TiSeS (space group P3̄m1, No. 164), selenium-site bismuth, 12.5% Bi
functional: PBE+D3(BJ)
density of states within about 0.4 eV of the Fermi energy: 0.418 states/eV per atom

CoNi₃Si₈ (space group Pm3̄m, No. 221), nickel-site ruthenium, 1 in 12
functional: GGA-PBEsol
remark: doubtful
density of states within about 0.4 eV of the Fermi energy: 0.172 states/eV per atom

ordered Zr₀.₅Ti₀.₅Si (space group P2₁/m, No. 11), silicon-site aluminum (next to 2 Si, 3 Ti and 4 Zr), 25% Al
functional: r²SCAN+rVV10
density of states within about 0.4 eV of the Fermi energy: 0.431 states/eV per atom

rock salt zirconium nitride, nitrogen-site carbon, 25% C
functional: DFT-LDA
density of states within about 0.4 eV of the Fermi energy: 0.283 states/eV per atom

TiMoS₃Te (space group P3m1, No. 156), titanium-site antimony, 1 in 4
functional: rev-vdW-DF2
density of states within about 0.4 eV of the Fermi energy: 0.428 states/eV per atom
spin polarization P close to the Fermi level: 4.61 %
net spin magnetic moment per cell: 0.625 μ_B
largest on-site spin moment: 0.140 μ_B

W₃TiSi₂C₆ (space group P31m, No. 157)
functional: GGA-PBEsol
density of states within about 0.4 eV of the Fermi energy: 0.433 states/eV per atom

GeSSe (space group P3m1)
functional: vdW-DF-C09
density of states within about 0.4 eV of the Fermi energy: 0.219 states/eV per atom

cubic perovskite CaNiH₃
functional: DFT-LDA
density of states within about 0.4 eV of the Fermi energy: 0.165 states/eV per atom

ordered NiGe₀.₅Si₀.₅ (space group Pmc2₁, No. 26), silicon-site cobalt, 25% Co
functional: GGA-PBE
density of states within about 0.4 eV of the Fermi energy: 0.490 states/eV per atom
spin polarization P close to the Fermi level: -32.17 %
net spin magnetic moment per cell: 2.199 μ_B
largest on-site spin moment: 1.777 μ_B

TiMoN₂ (space group P3̄m1, No. 164), nitrogen-site oxygen, 1 in 18
functional: vdW-DF-C09
density of states within about 0.4 eV of the Fermi energy: 0.310 states/eV per atom

pyrite-type palladium diarsenide
functional: r²SCAN
density of states within about 0.4 eV of the Fermi energy: 0.224 states/eV per atom

HfTa₂Nb₃N₆ (space group Pm, No. 6), neutral interstitial carbon atom, 24-atom cell
functional: GGA-PBEsol
density of states within about 0.4 eV of the Fermi energy: 0.237 states/eV per atom

CoNiSi4 (space group R-3m)
functional: GGA-PBEsol
density of states within about 0.4 eV of the Fermi energy: 0.192 states/eV per atom

TaWS₂Se₂ (space group P6̄m2, No. 187)
functional: PBE+D3(BJ)
remark: doubtful: the average over energy may be far from the value at the Fermi level itself, and can even change the other way
density of states within about 0.4 eV of the Fermi energy: 0.359 states/eV per atom

platinum (Pt)
functional: RPBE
density of states within about 0.4 eV of the Fermi energy: 1.593 states/eV per atom
orientationally averaged unscreened plasma frequency: 8.313 eV
direction-averaged resistivity scaling figure of merit (ρ_0λ): 3.657 10⁻¹⁶ Ω m²
measured: plasma energy 5.15 eV (fcc, optical)

WGeSi (space group I4mm, No. 107)
functional: GGA-PBE
density of states within about 0.4 eV of the Fermi energy: 0.192 states/eV per atom

CoCuAl2 (space group P4/mmm)
functional: GGA-PBEsol
density of states within about 0.4 eV of the Fermi energy: 0.433 states/eV per atom
spin polarization P close to the Fermi level: 0.19 %
largest on-site spin moment: 0.167 μ_B

CuInSnO₄ (space group Imma, No. 74)
functional: GGA-PBEsol
density of states within about 0.4 eV of the Fermi energy: 0.221 states/eV per atom
spin polarization P close to the Fermi level: -26.08 %
largest on-site spin moment: 0.180 μ_B

ordered W₀.₅Mo₀.₅Si₂ (space group P4/mmm, No. 123), neutral silicon antisite on the molybdenum site, 24-atom cell
functional: PW91
density of states within about 0.4 eV of the Fermi energy: 0.283 states/eV per atom

ordered PtS₀.₅Se₁.₂₅Te₀.₂₅ (space group Cm, No. 8), sulfur-site arsenic (site 1 of 2), 25% As
functional: r²SCAN+rVV10
density of states within about 0.4 eV of the Fermi energy: 0.207 states/eV per atom

TaMoS₂Se₂ (space group P3m1, No. 156)
functional: r²SCAN
remark: doubtful
density of states within about 0.4 eV of the Fermi energy: 0.340 states/eV per atom

ordered W₀.₅Mo₀.₅N (space group P6₃/mmc, No. 194), tungsten-site zirconium, 1 in 8
functional: GGA-PBE
density of states within about 0.4 eV of the Fermi energy: 0.404 states/eV per atom

WC (space group R3m), neutral C vacancy (site 1 of 2), 28-atom cell
functional: rev-vdW-DF2
density of states within about 0.4 eV of the Fermi energy: 0.419 states/eV per atom

Co₂NiCu₃ (space group P3̄m1, No. 164), cobalt-site palladium, 12.5% Pd
functional: GGA-PBE
density of states within about 0.4 eV of the Fermi energy: 0.882 states/eV per atom
spin polarization P close to the Fermi level: -59.07 %
net spin magnetic moment per cell: 14.38 μ_B
largest on-site spin moment: 1.701 μ_B